First-principles data

r2SCAN with spin–orbit coupling predicts that VPd$_2$ in Immm has a magnetic anisotropy energy density of 0.34 MJ/m³ and a magneto-crystalline anisotropy energy E$_{MCA}$ of 0.093 meV per magnetic atom.
r2SCAN with spin–orbit coupling predicts that YFe$_2$SiP in I4mm has a magnetic anisotropy energy density of 0.37 MJ/m³ and a magneto-crystalline anisotropy energy E$_{MCA}$ of 0.085 meV per magnetic atom.
r2SCAN with spin–orbit coupling gives MoCoNi$_2$ in Cmcm a magnetic anisotropy energy density of 0.28 MJ/m³ and a magneto-crystalline anisotropy energy E$_{MCA}$ of 0.082 meV per magnetic atom.
r2SCAN with spin–orbit coupling predicts that Ni14RhCu in Amm2 has a magnetic anisotropy energy density of 0.026 MJ/m³ and a magneto-crystalline anisotropy energy E$_{MCA}$ of 0.0018 meV per magnetic atom.
r2SCAN with spin–orbit coupling gives CoIr$_5$ in P-62m a magnetic anisotropy energy density of 4.07 MJ/m³ and a magneto-crystalline anisotropy energy E$_{MCA}$ of 2.1 meV per magnetic atom.
r2SCAN with spin–orbit coupling gives Mn$_3$RuS$_6$ in R-3 a magnetic anisotropy energy density of -0.70 MJ/m³ and a magneto-crystalline anisotropy energy E$_{MCA}$ of -0.25 meV per magnetic atom.
r2SCAN with spin–orbit coupling gives CrNi$_6$Ir in I4/mmm a magnetic anisotropy energy density of 2.34 MJ/m³ and a magneto-crystalline anisotropy energy E$_{MCA}$ of 0.19 meV per magnetic atom.
r2SCAN with spin–orbit coupling gives Cr2Co3Ir3 in Pm a magnetic anisotropy energy density of 2.32 MJ/m³ and a magneto-crystalline anisotropy energy E$_{MCA}$ of 0.30 meV per magnetic atom.
r2SCAN with spin–orbit coupling gives CrHfTe4 in P2/m a magnetic anisotropy energy density of 0.0037 MJ/m³ and a magneto-crystalline anisotropy energy E$_{MCA}$ of 0.0039 meV per magnetic atom.
r2SCAN with spin–orbit coupling predicts that TaCoNi$_4$ in P6/mmm has a magnetic anisotropy energy density of -1.07 MJ/m³ and a magneto-crystalline anisotropy energy E$_{MCA}$ of -0.46 meV per magnetic atom.
r2SCAN with spin–orbit coupling predicts that FeIn2SbO7 in Imma has a magnetic anisotropy energy density of 0.20 MJ/m³ and a magneto-crystalline anisotropy energy E$_{MCA}$ of 0.16 meV per magnetic atom.
r2SCAN with spin–orbit coupling gives LaFeBN in P4/nmm a magnetic anisotropy energy density of 0.33 MJ/m³ and a magneto-crystalline anisotropy energy E$_{MCA}$ of 0.11 meV per magnetic atom.